[r2SCAN] Ca-Pt-Sn compound CaPt4Sn [No. 216]: calculated bandgap energy = 0.00 eV